Calculations on the reaction SiH4* → SiH3* + H* on Ni/Si-terminated NiSi(111) precovered with 8.6 CO per nm² (1.16 nm² cell) with RPBE//rev-vdW-DF2 (remark: the surface itself rearranges; the layer rearranges into a higher form than its reference, and a lower one may exist; the barrier may be too low, as DFT didn't follow the whole path; the reactant is unbound in this method, so this means little) yield an activation barrier from the adsorbed reactant of 1.73 eV. With rev-vdW-DF2, we obtain for the reaction CH2CHC* → CHCHC* + H* on Ir(100) (remark: this method missed its lab check) an activation barrier from the adsorbed reactant of 0.53 eV. Calculations on the reaction Sc(acac)3* → Sc(CH3C(O)CHC(CH2)O)(acac)2* + H* on Al/Sc-terminated Al3Sc(111) precovered with 10.3 Sc per nm² (2.03 nm² cell, acac: acetylacetonate) with RPBE//rev-vdW-DF2 (remark: the surface itself rearranges; it may split as it lands) yield an activation barrier from the adsorbed reactant of 0.70 eV. Calculations on the reaction (CH3)2NNH2* → N(CH3)2* + NH2* on Ru(0001) precovered with 1.3 dmpd per nm² (1.59 nm² cell, dmpd: 2,4-dimethylpentadienyl) with RPBE//rev-vdW-DF2 yield an activation barrier from the adsorbed reactant of 0.48 eV. Calculations on the reaction Ru(Me-amd)* → Ru(CH3NC(CH3)NCH2)* + H* on Al/Ru-terminated RuAl(110) (Me-amd: N,N'-dimethylacetamidinate) with rev-vdW-DF2 (remark: this method missed its lab check) yield an activation barrier from the adsorbed reactant of 0.49 eV. Calculations on CHCHCHCHCH* dissociation to CHCHCCHCH* + H* at the (100) surface of rhodium with RPBE//rev-vdW-DF2 yield an activation barrier from the adsorbed reactant of 0.18 eV. Calculations on dissociation of adsorbed Al(N(CH3)2)Br2 into adsorbed AlBr2 and adsorbed N(CH3)2 on Al-terminated D023-ZrAl3(110) with rev-vdW-DF2 (remark: this method missed its lab check) yield an activation barrier from the adsorbed reactant of 0.78 eV and an energy of the transition state relative to the gas-phase reactant of -1.99 eV. Calculations on the elementary step SiHCl3* → SiCl3* + H* on the Si termination of tetragonal MoSi2(112) at 16.9 nm⁻² F precoverage (supercell area of 1.24 nm²) with rev-vdW-DF2 (remark: this method missed its lab check on clean surfaces' barriers; the surface itself rearranges; the layer has a lower arrangement that the search missed; the layer rearranges into a higher form than its reference, and a lower one may exist; may include a further rebuilding of the surface; further bonds break past the saddle) yield an activation barrier from the adsorbed reactant of 3.42 eV. Calculations on BH2N(C(CH3)(NCH3))(CH3)* → BHN(C(CH3)(NCH3))(CH3)* + H* on the Cu(111) surface with r2SCAN+rVV10//rev-vdW-DF2 (remark: the same calculation in rev-vdW-DF2 missed its lab check; a lower, chelated state may have been missed) yield an activation barrier from the adsorbed reactant of 0.71 eV. Calculations on the reaction SiCl2N(C(CH3)(NCH3))(CH3)* → Me-amd* + SiCl2* on Co/Si-terminated CoSi2(110) (Me-amd: N,N'-dimethylacetamidinate) with r2SCAN+rVV10//rev-vdW-DF2 (remark: the same calculation in rev-vdW-DF2 missed its lab check) yield an activation barrier from the adsorbed reactant of 0.49 eV. With RPBE//rev-vdW-DF2, we obtain for the reaction HfH(NH2)* → HfH* + NH2* on Hf/N-terminated HfN(100) an activation barrier from the adsorbed reactant of 1.36 eV. With RPBE//rev-vdW-DF2, we obtain for the reaction Ni(tmeda)Cl2* → Ni(CH3N(CH2)CH2CH2N(CH3)CH3)Cl2* + H* on Al/Ni-terminated NiAl(110) precovered with 3.0 CH3CH(CH2)CH3 per nm² (1.64 nm² cell, tmeda: tetramethylethylenediamine) (remark: the barrier may be far too high, as the path may not begin at the reactant's lowest pose; the barrier may be too low, as DFT didn't follow the whole path; may be bound too weakly, as this method favours another spin; the reactant is unbound in this method, so this means little) an activation barrier from the adsorbed reactant of 3.10 eV. With rev-vdW-DF2, we obtain for the elementary step CHCCHCHC* → CCHCHCC* + H* on the Al/Cu-terminated η2-CuAl(001) surface, with cell axes ordered b < c < a (remark: this method missed its lab check) an activation barrier from the adsorbed reactant of 1.20 eV. With rev-vdW-DF2, we obtain for the reaction Cu(P(CH3)3)(acac)* → Cu(acac)* + P(CH3)3* on Al-terminated θ-CuAl2(001) precovered with 2.7 CH3CH(CH2)CH3 per nm² (1.83 nm² cell, acac: acetylacetonate) (remark: this method missed its lab check on clean surfaces' barriers; the surface itself rearranges; a bond is so stretched that an adsorbate may be little more than its pieces; the layer rearranges into a higher form than its reference, and a lower one may exist; an adsorbed state may be short-lived; it may split as it lands; the saddle has no imaginary mode on a rigid slab; the search may have missed a lower arrangement of the layer; further bonds break past the saddle) an activation barrier from the adsorbed reactant of 0.92 eV. Calculations on the reaction BH2OC(CH3)(CHC(CH3)(O))* → acac* + BH2* on Co(0001) (acac: acetylacetonate) with optB88-vdW//rev-vdW-DF2 (remark: the same calculation in rev-vdW-DF2 missed its lab check; a lower, chelated state may have been missed) yield an activation barrier from the adsorbed reactant of 0.80 eV. With rev-vdW-DF2, we obtain for the reaction SiHCl3* → SiCl3* + H* on Si-terminated TaSi2(10-12) precovered with 11.8 Si per nm² (1.53 nm² cell) (remark: this method missed its lab check on clean surfaces' barriers) an activation barrier from the adsorbed reactant of 0.70 eV and an energy of the transition state relative to the gas-phase reactant of 0.21 eV.